Computed values

Compound & Space group & System & Theory & Remark & ΔE$_f$ [eV] & experiment \\
\hline
GeBiSbSe$_4$ & - & neutral Se-on-Sb antisite (SeSb) in a sheet, 28-atom cell, from the pure elements & rev-vdW-DF2 & - & 1.24 & - \\
In$_2$Ga$_3$Sb$_5$ & C2 & neutral In-on-Ga antisite (InGa) (site 1 of 2), 30-atom cell, from the pure elements & PBE & - & 0.14 & - \\
cobalt blue (CoAl$_2$O$_4$) & - & neutral Al monovacancy (VAl), 28-atom cell, from the pure elements & AM05 & doubtful: it includes the strain energy of another functional's geometry & 7.00 & - \\
Y$_3$Sc$_4$InN$_8$ & Pm & neutral Y-on-Sc antisite (YSc) (site 3 of 4), 32-atom cell, from the pure elements & PBEsol & doubtful: it includes the strain energy of another functional's geometry & 0.23 & - \\
zinc blende ZnS & - & neutral S-on-Zn antisite (SZn), 32-atom cell, Zn-rich & PBEsol & - & 5.47 & - \\
HfZr$_4$C$_2$N$_3$ & Cm & neutral H interstitial (H$_\text{i}$), 30-atom cell, from the pure elements & r2SCAN+rVV10 & - & 1.30 & - \\
Ni2P & P-62m & neutral P-on-Ni antisite (11-fold site), 27-atom cell, Ni-rich & PBEsol & - & 4.15 & - \\
iridium & - & neutral monovacancy (VIr), 27-atom cell, from the pure elements & LDA & doubtful: it includes the strain energy of another functional's geometry & 2.46 & Ir (Fm-3m): vacancy formation energy = 1.97 eV \\
barium-I & - & neutral C interstitial (C$_\text{i}$), 32-atom cell, from the pure elements & PBEsol & - & 2.09 & - \\
gallium nitride & - & neutral Li interstitial (Li$_\text{i}$), under +2% of biaxial strain in the (0001) plane, 36-atom cell, Ga-rich & r2SCAN+D3(BJ) & - & 2.13 & - \\
GeSi$_2$N$_4$ & Cc & neutral N interstitial (N$_\text{i}$), 28-atom cell, from the pure elements & PBE+D3(BJ) & doubtful: it includes the strain energy of another functional's geometry & 3.99 & - \\
Hf$_2$GeSiO$_8$ & I-4 & neutral Hf monovacancy (VHf) (site 2 of 2), 24-atom cell, from the pure elements & PBE & doubtful: it includes the strain energy of another functional's geometry & 17.46 & - \\
Mg$_4$ZnO$_5$ & I4/m & neutral O monovacancy (VO) (next to 4 Mg and 2 Zn), 40-atom cell, from the pure elements & PW91 & doubtful: it includes the strain energy of another functional's geometry & 5.81 & - \\
δ-MoN & P63mc & neutral O interstitial, 32-atom cell, Mo-rich & LDA & doubtful & 3.87 & - \\
Li$_5$TaO$_5$ & C2/m & neutral Li monovacancy (VLi) (site 1 of 3), 33-atom cell, from the pure elements & MACE-MPA-0 (machine-learned potential) & - & 3.56 & - \\
orthorhombic potassium niobate & - & neutral K monovacancy (VK), 30-atom cell, from the pure elements & MACE-MPA-0 (machine-learned potential) & - & 3.67 & - \\